Computed values

rev-vdW-DF2//r2SCAN+rVV10 gives the reaction CH3* + H* → CH4(g) (recombinative desorption) at two neighbouring atoms of a step's edge (C-CH3 and C-H) on stepped 4H-SiC(0001) surface with bilayer steps, H-terminated except at the reaction site (surface supercell of 2.62 nm²) (remark: not checked against measurements; its electronic state is in doubt) a ΔE<sub>rxn</sub> (adsorbed products, before desorption) of 2.96 eV and a product desorption energy of 0.14 eV.
r2SCAN+rVV10 with PBEsol's Born charges and ε∞ gives anatase TiO<sub>2</sub>:Lu (2 Lu replacing Ti, 1 O vacancy, 16-formula-unit cell) (lowest-energy config. found, stress = 0, SG P1, ideal anatase axes, a ≤ b, single domain, const. strain, T = 0 K) (remark: this method missed its lab check; a very soft mode makes the permittivity uncertain along one axis; functionals disagree on whether it's polar; the cell is polar, so this may be a frozen ferroelectric's response) a mean static relative permittivity of 66.6, a static dielectric constant ε<sub>0</sub> in the a direction of 117, a static dielectric constant along b of 59.4 and a zero-frequency relative permittivity for E ∥ c of 23.4.
r2SCAN predicts that Lu<sub>5</sub>In<sub>3</sub> (P6<sub>3</sub>/mcm) (r2SCAN-optimized geometry) (remark: a lower, magnetic state may exist) has a ⟨v<sub>F</sub>⟩ of 2.20 ×10⁵ m/s.
r2SCAN+rVV10 gives the removal of one surface atom as PtCl4(g) on Cl/Pt(111) with 15.0 Cl atoms nm⁻² adsorbed on the originally clean surface (cell area 0.80 nm²) (remark: not checked against measurements; a rebuilt layer, which a real surface needn't reach; an upper bound) a lowest removal energy found among the sites, with any ligands supplied by the surface of 2.08 eV.
r2SCAN predicts that the Σ33 (714)[11-2] symmetric tilt grain boundary in bcc Ta (remark: this method missed its lab check) has a GB energy of 1.408 J/m² and a V<sub>xs</sub>/A of 0.26 angstrom.
r2SCAN predicts that the (32-53) twinning boundary in the WC-type phase of WC has a r<sub>max</sub> of interstitial sites (site centre to nearest nucleus) of 2.04 angstrom.
PBEsol on HSE06 geometries gives an Au atom occupying a Si lattice site in β-silicon nitride (charge +1, spin 1, about C1 symmetry, nucleus: Au with 4 N at 1.94 to 2.14 Å, part of the defect, 1.94 Å from the atom with the most spin) a Voronoi spin population of the atom of 0.352 electrons.
ωB97M-V//ωB97X-D3(BJ) gives the gas-phase dissociation HfO → Hf + O (remark: not checked against measurements; includes a large, rough spin-orbit shift; an atom's spin-orbit lowering may be too small) a BDE at 0 K of 8.20 eV.
r2SCAN+rVV10 gives a surface Si atom (bonded to O and 2 Si, and to S of the adsorbate; 1.4 Å below the adsorbate-free surface's top heavy atom) beside adsorbed atomic S on (OH + H)/Si(100)-(2×1) (one pair per dimer, all OH on one side of the row) (surface concentration Γ = 0.85 nm⁻²) (remark: a bond of the surface opens) a bond distance R(Si–O) of 1.66 angstrom, a d(Si–Si) of 2.35 angstrom and an interatomic distance of the Si-S bond (substrate to adsorbate) of 2.17 angstrom.
TASK on r2SCAN+rVV10 geometries predicts that a ferroelectric Pca2_1 Hf<sub>0.5</sub>Zr<sub>0.5</sub>O<sub>2</sub>(001) film sandwiched between B-terminated TiB<sub>2</sub>(0001) electrodes under short-circuit conditions (monodomain ordered-alloy ferroelectric 8 cation layers thick, AlB<sub>2</sub>-type TiB<sub>2</sub> constrained to its in-plane lattice, abrupt interfaces, polarization with respect to Fm-3m fluorite) (remark: the same calculation in HSE06 missed its lab check) has an electron barrier Φ<sub>e</sub> at the interface with negative bound polarization charge of 2.47 eV, an n-type Schottky barrier with polarisation pointing towards the interface of 3.20 eV, a depth of the valence-band maximum below the electrode Fermi level (P away from the interface) of 2.93 eV and a Schottky barrier for holes Φ<sub>Bp</sub> (P toward the contact) of 2.20 eV.
PBE0-D3(BJ)/SMD//B3LYP-D4 gives the aqueous oxidation of the Ge-Si bond of GeH2(SiH3)-SiH3 (a cluster model of SiGe) by HO2⁻ (no further explicit waters, etchant at 1 mol/L, multistep oxidation) (remark: this method missed its lab check; with so few waters the separated reactants lie too high, so the etchant seems too reactive) a G<sub>rel</sub> of the reactant complex (RC) at 25 °C, with the infinitely separated reactants set to zero of 25.2 kJ mol⁻¹, a ΔG of TS1 for Si-O bond formation at 25 °C with respect to the separate reactants of 30.2 kJ mol⁻¹, a free energy of the intermediate before bond cleavage with respect to the isolated reactants at 25 °C of -21.6 kJ mol⁻¹, a Gibbs energy of the second transition state relative to the separated reactants (Ge-O forms, Ge-Si breaks and O-O breaks, 25 °C) of 0.3 kJ/mol and a free energy of the product complex with respect to the isolated reactants at 25 °C of -412.2 kJ mol⁻¹.
transition-state theory on ωB97M-V//r2SCAN+rVV10 gives W(CO)6 adsorbed on amorphous Al<sub>2</sub>O<sub>3</sub> with 7.2 OH/nm² (surface cell area 1.11 nm², p = 10 Pa) (remark: not checked against measurements; includes a surface proton's move; one patch of a glass that a learned potential made; the slab has a lower form) a common logarithm of the fraction of sites occupied by the intact molecule at equilibrium at 250 °C, disregarding reactions of -6.1.
r2SCAN predicts that CaRhIn (Pnma) (r2SCAN-optimized geometry with lattice parameters b < a < c) has a G/A (ballistic) across (001) of 0.468 ×10¹⁵ S/m², a G/A (ballistic) across (100) of 0.442 ×10¹⁵ S/m², a G/A (ballistic) across (010) of 0.514 ×10¹⁵ S/m², a G/A (ballistic) across (110) of 0.534 ×10¹⁵ S/m², a G/A (ballistic) across (101) of 0.443 ×10¹⁵ S/m² and a G/A (ballistic) across (011) of 0.527 ×10¹⁵ S/m².
LAK on r2SCAN geometries predicts that a Ga atom (bonded to 4 O; to 5 O without the defect; 3.59 Å from the defect) at interstitial H (charge -1; as H on metal; nearest metals In at 1.9 Å, In at 2.3 Å, Ga at 3.2 Å, In at 3.2 Å and In at 3.3 Å) in low-density amorphous InGaZnO<sub>4</sub> (5.53 g/cm³) (remark: such values missed their lab check; a learned potential made the glass; usually not the lowest form at this charge) has a C_Q(⁷¹Ga) of 17.1 MHz.
ωB97M-V//ωB97X-D3(BJ) gives gaseous SiHCl2I (name: dichloroiodosilane) an E(cation//cation) − E(cation//neutral) of -0.37 eV.
ωB97M-V//ωB97X-D3(BJ) gives the product complex of the gas-phase silylation CoCp(CO)2 + SiH4 → Co(SiH3)(CO)2 + CpH (in the singlet electronic state) (remark: not checked against measurements) a relative enthalpy at 298 K (vs. separated reactants) of 17.3 kJ mol⁻¹.
rev-vdW-DF2 gives the reaction Ni(cyclo[C(CHCH3)CHCHCHCH])* → Ni* + cyclo[C(CHCH3)CHCHCHCH]* on Ni-terminated δ-Ni2Si(100) (axes b < a < c) (remark: this method missed its lab check) an activation energy from the adsorbed reactant of 0.96 eV.
r2SCAN gives an In atom occupying a Dy lattice site in C-type dysprosium oxide (Wyckoff 8a site, 6-fold coordinated by O, mean neighbour distance 2.28 Å) a nearest-neighbour In–O distance, charge state 0 of 2.23 angstrom, an In dopant offset from the lattice site at q = 0 of 0.00 angstrom, a nearest-neighbour In–O distance, charge state -2 of 2.57 angstrom and an In dopant offset from the lattice site at q = -2 of 0.33 angstrom.
rev-vdW-DF2 gives atomic O adsorbed on Ru(0001) precovered with 1.3 PhEt per nm² (1.59 nm² cell, PhEt: ethylbenzene) a Bader charge on the adsorbate (net) of -0.88 e, a work function change upon adsorption, ΔΦ of 0.01 eV and a maximum harmonic vibrational wavenumber of the adsorbate of 469 1/cm.
LAK on r2SCAN geometries gives an O atom (bonded to 4 Zn; 3.76 Å from the defect) at interstitial H (charge -1; as a hydroxyl; nearest metals Zn at 2.2 Å, Zn at 2.3 Å, Zn at 2.4 Å, Zn at 2.6 Å and In at 2.8 Å) in In-Zn-O in the amorphous phase (In:Zn at. ratio 1:3) (remark: such values missed their lab check; a learned potential made the glass; it may ionize in a larger cell; metals trap two of the electrons, and in HSE06 such forms are almost never as stable as charge +1) a C_Q (e²qQ/h) of ¹⁷O of 2.20 MHz.
r2SCAN gives an O atom (of a hydroxyl; neighbours Zn at 2.00 Å (which has 4 O), In at 2.21 Å (5 O), In at 2.27 Å (6 O); H at 0.971 Å; 0.97 Å from the defect) at interstitial H (charge +1; as a hydroxyl; nearest metals Zn at 2.2 Å, Ga at 2.5 Å, In at 2.6 Å, In at 2.9 Å and In at 2.9 Å) in amorphous In-Ga-Zn oxide (In:Ga:Zn = 3:1:2) (remark: not checked against measurements; a learned potential made the glass; without the cell's charged background, about 0.2 eV higher per unit of positive charge; with the core hole its sign may differ) an O 1s XPS binding energy shift (initial-state approximation) referenced to the mean of all O sites in the defect-free film of 0.88 eV and an initial-state ΔBE(O 1s) vs. the same atom without the defect of 1.26 eV.
r2SCAN ΔSCF on HSE06 geometries predicts that an In atom (bonded to 3 As at 2.57 to 2.58 Å; 3.1 Å from the defect's centre; 3.7 Å into the In0.5Ga0.5As from the interface) at an As vacancy (charge +1; 1.9 Å into the In0.5Ga0.5As from the interface) in a stack of cation-terminated In<sub>0.5</sub>Ga<sub>0.5</sub>As(001) capped with Al<sub>2</sub>O<sub>3</sub> (remark: atoms' shifts narrowly missed their lab check; one small model of the interface; the alloy is an ordered stand-in; not converged with the cell's size) has a ΔE<sub>B</sub>(In 3d) with respect to the mean E<sub>B</sub> inside the In<sub>0.5</sub>Ga<sub>0.5</sub>As without the defect of 0.59 eV.
r2SCAN on HSE06 geometries predicts that a complex of a Si atom occupying a Ga lattice site and a Ga vacancy in monoclinic gallium oxide (charge -1, spin 1/2, on the Ga site with 4 O at a mean 1.84 Å and the Ga site with 4 O at a mean 1.84 Å, about Cs symmetry, nucleus: Ga with 4 O at 1.84 Å, 4.24 Å from the atom with the most spin) (remark: this charge is never the stable one) has a ⁶⁹Ga quadrupolar coupling constant C<sub>Q</sub> of 17.7 MHz and a Voronoi spin population of the atom of 0.004 electrons.
r2SCAN on r2SCAN+rVV10 geometries predicts that In replacing a host Li atom at the 180° domain wall lying in the (11-20) plane of ferroelectric LiNbO<sub>3</sub> (R3c) (on the Y wall with the defect in charge state +2 at (0.25, 0.25, 0.25) of the paraelectric parent's rhombohedral cell, one defect every 82 Å² of wall) (remark: not checked against measurements; uncorrected for its images' field, which can attract the wall) has an easier-direction activation barrier for a domain-wall step across the defect of 0.423 eV, a domain-wall step barrier through the defect, harder direction of 0.439 eV, a largest overall uphill energy for the domain wall to get past the defect, easier of the two directions of 0.555 eV and an overall migration barrier of the domain wall past the defect in the harder direction of 0.556 eV.
PBE0-D3(BJ) gives the gas-phase reaction BiMe3 + H2O → BiMe2(OH) + CH4 (remark: not checked against measurements; the barrier from the reactants' complex may be much higher) a ΔH^‡ at 298 K for one step, referenced to isolated reactants of 143.6 kJ mol⁻¹ and a ΔS<sub>act</sub> at 298 K, 1 bar (one step, reactants at infinite separation) of -141 J/(mol K).
CCSD(T)//ωB97X-D3(BJ) predicts that gaseous BrF (name: bromine monofluoride) (remark: not checked against measurements) has an ionization energy without geometry relaxation of 11.72 eV, an ionization energy (adiabatic) of 11.66 eV, a vertical electron affinity of 0.84 eV, an adiabatic electron affinity of 2.20 eV and a vertical photodetachment energy of the anion of 3.67 eV.
HSE06+rVV10 on r2SCAN+rVV10 geometries gives one Mo atom on free-standing monolayer 1H-MoTe2 with one Mo vacancy (relaxed adsorbed position, 62 atoms per periodic cell of the sheet) a highest occupied level relative to vacuum on the atom side of -4.91 eV and an energy of the lowest unoccupied state referenced to the atom-side vacuum level of -4.06 eV.
r2SCAN on HSE06 geometries predicts that a N vacancy in w-aluminum nitride (charge +2, spin 1/2, about C3v symmetry, nucleus: Al with 4 N at 1.87 to 1.92 Å, 2.97 Å from the atom with the most spin, mean of 6 alike) (remark: rough, as it's sensitive to the k-mesh; the isotropic part lacks core polarization) has an a<sub>iso</sub>(²⁷Al) of 7.84 MHz and a ²⁷Al dipolar hyperfine coupling b (A<sub>∥</sub> = a<sub>iso</sub> + 2b) of 0.56 MHz.
rev-vdW-DF2//r2SCAN+rVV10 gives the reaction [C4H9O3P]H* + MoCl5 → [C4H9O3P]MoCl4* + HCl at a full inhibitor layer of butylphosphonic acid (bound by BuPO3H2 + OH* → PC4H10O3* + H2O; 5.6 per nm²) on Cu native-oxide surrogate, Cu<sub>2</sub>O(100) with 5.6 bridging OH per square nanometer (supercell area of 1.43 nm²) (remark: not checked against measurements; from a constrained structure, not a true saddle; the adsorbed precursor is ionized, so this holds only at about one per cell) a ΔE‡ (from the adsorbed state) of 5.24 eV.
r2SCAN+rVV10 gives a 3-atom Bi cluster on bare tetragonal W2N(001), of the β-Mo2N type (lowest form found, unreacted with the surface) (remark: this method missed its lab check; the slab's magnetism may be an artefact; the surface is metastable, as it has a lower form) a binding energy per atom relative to isolated adatoms (positive = bound) of -0.58 eV and an E<sub>b</sub> = (E<sub>slab</sub> + n E<sub>atom</sub> − E<sub>cluster</sub>/slab)/n of 4.01 eV.
r2SCAN on r2SCAN+rVV10 geometries gives the reaction Si-N + H2 → Si-H + H-N of one molecule with one Si-N bond in amorphous SiBCN with 8% H (modelled as Si28B24N54C8H10) (at one 1.86 Å bond picked for a low transition state, with the attacked Si bonded to 3 N and 1 C, and the leaving N to 3 Si at angles of 107° and 119° to the bond) (remark: not checked against measurements; the glass is a bond-switching model; this glass's gap and easiest reactions may be those of defects) a pre-reactive complex energy relative to the separated reactants (free molecule and empty glass) of 0.10 eV.
r2SCAN+rVV10 gives a shorted SrRuO<sub>3</sub>(001)/BaTiO<sub>3</sub>(001)/SrRuO<sub>3</sub>(001) MFM stack (tetragonal P4mm ferroelectric, RuO<sub>2</sub> electrode termination) (17 cation planes thick, ending in BaO, cubic perovskite SrRuO3 strained to fit the film, abrupt single-domain model, with Pb in place of all the outermost cations at its top interface, polarized away from the top interface) (remark: not checked against measurements; a band edge is near the Fermi level in r2SCAN+rVV10, so carriers may spill into the film) an out-of-plane polarization of the mid-film structure, evaluated at zero field of 24.9 μC/cm2 and an electric displacement field at the center of the film of 23.9 μC/cm2.